{"formula": "SrCaPd4Sn2", "sg": "P-6m2", "case": "Na incorporated on the Ca sublattice (Na_Ca), 1 in 4", "xc": "GGA-PBEsol", "D(E) averaged from about 0.4 eV below to about 0.4 eV above EF [states/eV per atom]": 0.480}
{"formula": "Ti6C5O", "sg": "C2/m", "xc": "r²SCAN", "D(E) averaged from about 0.4 eV below to about 0.4 eV above EF [states/eV per atom]": 0.262}
{"formula": "BaSrZnP2", "sg": "Cmc21", "case": "(100) surface, 8.5 Å film", "xc": "r²SCAN", "EA [eV]": 2.2}
{"formula": "Ti6CuGa2", "sg": "P-62m", "case": "(10-10) surface, 18.8 Å film", "xc": "vdW-DF3-opt2", "D(E) averaged from about 0.2 eV below to about 0.2 eV above EF [states/eV per atom]": 1.319}
{"formula": "wurtzite CdSe", "sg": "P63mc", "case": "(10-10) surface, 11.2 Å film", "xc": "PET-OMat-S+D3(BJ) (machine-learned potential)", "surface formation energy [J m-2]": 0.4}
{"formula": "Ca2PbBr6", "sg": "P-31m", "xc": "r²SCAN", "cell volume per atom [Å³/atom]": 34}
{"formula": "Sc5Ir3", "sg": "P-1", "case": "neutral Ir interstitial, 32-atom cell, Sc-rich", "xc": "r²SCAN", "E_f [eV]": 1.8}
{"formula": "Mg4In5Ga", "sg": "P4/mmm", "case": "Cd incorporated on the Ga sublattice (Cd_Ga), 1 in 4", "xc": "r²SCAN", "remark": "doubtful: the k-mesh, or the interpolation on it, may be too coarse", "lattice parameter a [Å]": 3.240, "unit-cell parameter c [Å]": 21.61, "mean dopant-site bond length (CN = 12) [Å]": 3.206, "ΔV/V (per-atom volumes) [%]": 0.473}
{"formula": "orthorhombic zinc germanium dinitride", "case": "W incorporated on the Ge sublattice (W_Ge), 1 in 8", "xc": "GGA-PBEsol", "net magnetic moment of the simulation cell (spin only) [Bohr magnetons]": 1.926, "maximum local spin moment [Bohr magnetons]": 0.780}
{"formula": "MgSn2", "sg": "R32", "case": "Zn substituting for Mg, 1 in 8", "xc": "GGA-PBEsol", "lattice parameter a [Å]": 5.677, "unit-cell parameter c [Å]": 15.75, "mean dopant-site bond length (CN = 12) [Å]": 3.221, "ΔV/V (per-atom volumes) [%]": -0.649}
{"formula": "Zr3Sn", "sg": "Pm-3m", "case": "(111) surface, 12.7 Å film", "xc": "v2-sregTM", "E_vac − EF [eV]": 4.2}
{"formula": "GaSn2Sb", "sg": "I-42d", "xc": "HSE", "D(E) averaged from about 0.4 eV below to about 0.4 eV above EF [states/eV per atom]": 0.043}
{"formula": "Nb3Ir5", "sg": "Amm2", "xc": "revTPSS", "D(E) averaged from about 0.4 eV below to about 0.4 eV above EF [states/eV per atom]": 0.676}
{"formula": "Ga2AlN2As", "sg": "P3m1", "xc": "HSE", "D(E) averaged from about 0.4 eV below to about 0.4 eV above EF [states/eV per atom]": 0.079}
{"formula": "magnesium orthovanadate", "sg": "Cmce", "case": "Br incorporated on the O sublattice (Br_O) (site 1 of 3), 1 in 16", "xc": "MS-PBEl", "net magnetic moment of the simulation cell (spin only) [Bohr magnetons]": 1, "maximum local spin moment [Bohr magnetons]": 0.922}
{"formula": "ZrTiCu2Si4", "sg": "P4mm", "case": "neutral Si self-interstitial (Si_i), 32-atom cell", "xc": "DFT-LDA", "D(E) averaged from about 0.4 eV below to about 0.4 eV above EF [states/eV per atom]": 0.242}
{"formula": "Pt2CuAl", "sg": "P4/mmm", "case": "In incorporated on the Cu sublattice (In_Cu), 1 in 8", "xc": "HSE", "D(E) averaged from about 0.4 eV below to about 0.4 eV above EF [states/eV per atom]": 0.177}
{"formula": "Zr6O11", "sg": "Pmm2", "case": "Nb incorporated on the Zr sublattice (Nb_Zr) (site 3 of 6), 8.33% Nb", "xc": "PBEsol+DMFT", "long-time d-shell moment in the paramagnet (maximum over sites) [Bohr magnetons]": 0.903, "largest unscreened (instantaneous) d-shell local moment [Bohr magnetons]": 1.494}
{"formula": "Ta4GaTeSe3S4", "sg": "R3m", "xc": "r²SCAN", "cell volume per atom [Å³/atom]": 22}
{"formula": "Y2ScN3", "sg": "Immm", "case": "(010) surface, 4.8 Å film", "xc": "r²SCAN", "surface formation energy [J m-2]": 1.1}
{"formula": "Y2C2Se", "sg": "P-1", "case": "B incorporated on the C sublattice (B_C) (site 2 of 2), 1 in 12", "xc": "DFT-LDA", "D(E) averaged from about 0.4 eV below to about 0.4 eV above EF [states/eV per atom]": 0.284}
{"formula": "GeSi3C", "sg": "R3m", "case": "Al incorporated on the Si sublattice (Al_Si) (site 3 of 6), 1 in 18", "xc": "GGA-PBEsol", "remark": "doubtful: it relaxed to a cell whose proportions differ from the given one's by over 8%", "D(E) averaged from about 0.4 eV below to about 0.4 eV above EF [states/eV per atom]": 0.176}
{"formula": "ZnOsF6", "sg": "P3", "xc": "SOGGA", "cell volume per atom [Å³/atom]": 13}
{"formula": "V2Co3NiSi6", "sg": "R3m", "case": "neutral vanadium on the Si site (site 6 of 6), 36-atom cell", "xc": "HISS", "D(E) averaged from about 0.4 eV below to about 0.4 eV above EF [states/eV per atom]": 0.291}
{"formula": "CoNiCu4", "sg": "Cm", "xc": "GGA-PBEsol", "incompressibility [GPa]": 186}
{"formula": "AlB2-type zirconium boride", "case": "Zn incorporated on the Zr sublattice (Zn_Zr), 1 in 8", "xc": "HSE03", "D(E) averaged from about 0.4 eV below to about 0.4 eV above EF [states/eV per atom]": 0.115}
{"formula": "TaPtSSe3", "sg": "P3m1", "case": "neutral Se-on-S antisite, 24-atom cell, from the pure elements", "xc": "rev-vdW-DF2", "remark": "doubtful: it includes the strain energy of another functional's geometry", "E_f [eV]": 0.6}
{"formula": "LaFe2Si", "case": "(11-20) thin film, about 8 Å thick (on the ordered crystal's own axes)", "xc": "r²SCAN", "D(E) averaged from about 0.2 eV below to about 0.2 eV above EF [states/eV per atom]": 0.779, "DOS spin polarization near EF [%]": -23.29, "maximum local spin moment [Bohr magnetons]": 2.571}
{"formula": "alpha-Rb2Te", "sg": "Pnma", "case": "(010) surface, 11.0 Å film", "xc": "HSE12s+SOC", "theoretical bandgap energy [eV]": 2.0, "observed": "bulk Rb2Te (phase not stated): band gap 3.3 eV"}
{"formula": "CaMg2Al2N4", "sg": "Cm", "xc": "r²SCAN+D4", "average high-frequency dielectric constant": 4.753, "static refractive index n(0) averaged over directions": 2.180}
{"formula": "BaSr2Au6", "case": "(10-10) thin film, about 7 Å thick ({11-20} on the underlying hexagonal axes), with Pt for the outermost Au", "xc": "HSE", "theoretical bandgap energy [eV]": 0.0}
{"formula": "InAl2P2Sb", "sg": "P3m1", "case": "(11-20) surface, 8.1 Å film", "xc": "DFT-LDA", "theoretical bandgap energy [eV]": 0.8}